Simulation summary

r2SCAN+rVV10 predicts that La2Bi7O14 in P1 has a 44 component of the elastic stiffness tensor in Voigt notation of 8.9 GPa, a 55 component of the elastic stiffness tensor in Voigt notation of 13.2 GPa, a 66 component of the elastic stiffness tensor in Voigt notation of 31.9 GPa, a 14 component of the elastic stiffness tensor in Voigt notation of 1.0 GPa, a 15 component of the elastic stiffness tensor in Voigt notation of -3.1 GPa and a 16 component of the elastic stiffness tensor in Voigt notation of -1.8 GPa.
r2SCAN+rVV10 predicts that La3AuTe2 in C2/m has a 44 component of the elastic stiffness tensor in Voigt notation of 30.5 GPa, a 55 component of the elastic stiffness tensor in Voigt notation of 31.3 GPa, a 66 component of the elastic stiffness tensor in Voigt notation of 17.4 GPa, a 15 component of the elastic stiffness tensor in Voigt notation of -11.3 GPa, a 25 component of the elastic stiffness tensor in Voigt notation of 10.2 GPa and a 35 component of the elastic stiffness tensor in Voigt notation of -1.8 GPa.
r²SCAN gives Sc3Zr2Co2 in C2/m a 11 component of the elastic stiffness tensor in Voigt notation of 130 GPa, a 12 component of the elastic stiffness tensor in Voigt notation of 56.2 GPa, a 13 component of the elastic stiffness tensor in Voigt notation of 57.0 GPa, a 22 component of the elastic stiffness tensor in Voigt notation of 138 GPa, a 23 component of the elastic stiffness tensor in Voigt notation of 49.6 GPa and a 33 component of the elastic stiffness tensor in Voigt notation of 137 GPa.
r²SCAN gives Ag3(AsO4)2 in P21/c a 46 component of the elastic stiffness tensor in Voigt notation of 7.5 GPa.
r²SCAN predicts that BiScO3 in Pnma has a 11 component of the elastic stiffness tensor in Voigt notation of 219 GPa, a 12 component of the elastic stiffness tensor in Voigt notation of 81.5 GPa, a 13 component of the elastic stiffness tensor in Voigt notation of 55.6 GPa, a 22 component of the elastic stiffness tensor in Voigt notation of 192 GPa, a 23 component of the elastic stiffness tensor in Voigt notation of 39.4 GPa and a 33 component of the elastic stiffness tensor in Voigt notation of 147 GPa.
r²SCAN predicts that α-Tb2S3 has a 11 component of the elastic stiffness tensor in Voigt notation of 116 GPa, a 12 component of the elastic stiffness tensor in Voigt notation of 59.0 GPa, a 13 component of the elastic stiffness tensor in Voigt notation of 68.9 GPa, a 22 component of the elastic stiffness tensor in Voigt notation of 168 GPa, a 23 component of the elastic stiffness tensor in Voigt notation of 55.8 GPa and a 33 component of the elastic stiffness tensor in Voigt notation of 131 GPa.
r2SCAN+rVV10 gives Ta2PtS7 in C2/m a 44 component of the elastic stiffness tensor in Voigt notation of 52.0 GPa, a 55 component of the elastic stiffness tensor in Voigt notation of 19.2 GPa, a 66 component of the elastic stiffness tensor in Voigt notation of 11.6 GPa, a 15 component of the elastic stiffness tensor in Voigt notation of 1.1 GPa, a 25 component of the elastic stiffness tensor in Voigt notation of -1.3 GPa and a 35 component of the elastic stiffness tensor in Voigt notation of -17.8 GPa.
r²SCAN gives ZnV2O6 in P-1 a 45 component of the elastic stiffness tensor in Voigt notation of -11.3 GPa, a 46 component of the elastic stiffness tensor in Voigt notation of 4.2 GPa and a 56 component of the elastic stiffness tensor in Voigt notation of -3.4 GPa.